r2SCAN+U predicts that monoclinic Sr$_4$ScMoO$_8$ in #10 has a mean Bader basin volume (Sr) of 17.0 Å³, a mean Bader basin volume (Sc) of 7.9 Å³, a mean Bader basin volume (Mo) of 8.9 Å³ and a mean Bader basin volume (O) of 14.7 Å³.